a-InGaZnO$_4$ at a low density of 4.75 g/cm³, O atom (bonded to 2 In and 1 Ga; 3.42 Å from the defect) at an O vacancy (charge +2; the missing O was bonded to 3 In and 1 Ga; nearest metals In at 2.0 Å, In at 2.2 Å, Ga at 2.4 Å, In at 2.8 Å and Zn at 3.6 Å) | r2SCAN (remark: not checked against measurements; a learned potential made the glass; includes a lasting rearrangement of the glass; without the cell's charged background, about 0.2 eV higher per unit of positive charge; with the core hole its sign may differ) | initial-state O 1s binding energy relative to the average for oxygen in the defect-free film: 0.24 eV | O 1s binding energy shift in the initial-state approximation, relative to the same atom without the defect: 0.41 eV